First-principles data

At the RPBE//rev-vdW-DF2 level, the decomposition of surface-bound SiH4 to surface-bound SiH3 and H on Mo(110) with 2.9 coadsorbed (CH3)3CN per nm² (simulation cell of 1.75 nm² in the surface plane) (remark: it may split as it lands) shows a barrier height from the adsorbed reactant to the transition state of 0.22 eV.
According to r²SCAN+rVV10//rev-vdW-DF2, the decomposition of surface-bound C2H4 to surface-bound CH2CH and H on Ru(0001) with 9.8 coadsorbed CH per nm² (simulation cell of 1.02 nm² in the surface plane) (remark: the same calculation in rev-vdW-DF2 missed its lab check on clean surfaces' barriers) has a barrier height from the adsorbed reactant to the transition state of 0.57 eV, a reverse reaction barrier with respect to separately adsorbed products of 0.83 eV and a change in transition-state energy from the clean surface, with both energies relative to the gas of 0.69 eV.